Ru/o-Hf₀.₅Zr₀.₅O₂/Ru stack in short circuit ((111)-oriented Pca2_1 film, (0001)-oriented metal), 6 cation planes thick, ordered alloy, hcp Ru strained to fit the film, abrupt single-domain model, polarization counted from cubic fluorite, with Nb in place of the metal of the electrode's first plane at its top interface, polarized toward the top interface | LDA on r2SCAN+rVV10 geometries (remark: not checked against measurements; the film became distorted at an interface) | ΔSBH_n (top interface, relative to unmodified): -0.72 eV
a shorted capacitor of wurtzite Al0.67Sc0.33N (0001) between Pt(111) electrodes, 8 cation planes thick, ordered alloy with zigzag chains of the rarer cation, fcc Pt strained to fit the film, abrupt single-domain model, with Ta in place of the metal of the electrode's first plane at its top interface, polarized away from the top interface | r2SCAN+rVV10 (remark: not checked against measurements; an electrode reconstructed) | ΔSBH_n (top interface, relative to unmodified): -1.07 eV
W/o-Hf₀.₅Zr₀.₅O₂/W stack in short circuit ((001)-oriented Pca2_1 film, (110)-oriented metal), 8 cation planes thick, ordered alloy, bcc W strained to fit the film, abrupt single-domain model, polarization counted from cubic fluorite, with Ti in place of the metal of the electrode's first plane at its top interface, polarized toward the top interface | r2SCAN+rVV10 (remark: not checked against measurements; a band edge is near the Fermi level in r2SCAN+rVV10, so carriers may spill into the film; electrons in the film probably pin an interface's barrier) | ΔSBH_n (top interface, relative to unmodified): -1.77 eV
Mo/o-Hf₀.₅Zr₀.₅O₂/Mo stack in short circuit ((001)-oriented Pca2_1 film, (110)-oriented metal), 8 cation planes thick, ordered alloy, bcc Mo strained to fit the film, abrupt single-domain model, polarization counted from cubic fluorite, with Ru in place of the metal of the electrode's first plane at its top interface, polarized away from the top interface | TASK on r2SCAN+rVV10 geometries (remark: not checked against measurements) | ΔSBH_n (top interface, relative to unmodified): 0.32 eV